Within CCSD(T)//ωB97X-D3(BJ), the gas-phase dissociative electron attachment e⁻ + GaCl2(NMe2) → GaCl(NMe2) + Cl⁻ (remark: not checked against measurements) is found to have a thermochemical threshold E_th(0 K) of 0.87 eV.
Within B2GP-PLYP-D3(BJ)//ωB97X-D3(BJ), the gas-phase ion-pair formation e⁻ + Ru(chd)(CO)2 → Ru(chd)(CO)⁻ + CO⁺ + e⁻ (chd: 1,3-cyclohexadiene) (remark: not checked against measurements) is found to have a thermochemical threshold E_th(0 K) of 15.25 eV.
Within ωB97M-V//r2SCAN+rVV10, the etch step (*O)2SiF2 + HCOOH(g) → (*O)SiF2(OCHO) + *OH (HCOOH breaking the Si-O back bond) on hydroxylated (0001) surface of α-quartz SiO2 with 9.7 geminal silanol groups nm⁻² (surface unit cell of 1.44 nm²) (remark: not checked against measurements) is found to have a binding energy of the reactant on the surface before reaction (negative if bound) of -0.69 eV, a reaction energy relative to the separated reactants of 0.63 eV and a reaction energy relative to the separated reactants, at the most favorable site found of 0.10 eV.
Within r2SCAN+rVV10//rev-vdW-DF2, O2(ads) → 2 O(ads) on mixed-terminated (Al/Rh) RhAl(110) (remark: not checked against measurements) is found to have a reaction energy relative to isolated adsorbed species, without coadsorbate interactions of -4.81 eV.